First-principles data

- YScSe2 [P-3m1]: GGA-PBEsol frequency of the lowest Γ-point optical mode (negative values denote imaginary frequencies) 152.8 cm⁻¹
- CuGaZn3 [Cmcm, No. 63]: PET-MAD-S 1.6 (machine-learned potential) frequency of the lowest Γ-point optical mode (negative values denote imaginary frequencies) 54.60 cm⁻¹
- MoNb2W [F-43m, No. 216]: SevenNet-0 (machine-learned potential) frequency of the lowest Γ-point optical mode (negative values denote imaginary frequencies) 90.16 cm⁻¹
- Fe4NiPd2Pt2 [C2/m, No. 12]: PET-OMat-S (machine-learned potential) frequency of the lowest Γ-point optical mode (negative values denote imaginary frequencies) 87.58 cm⁻¹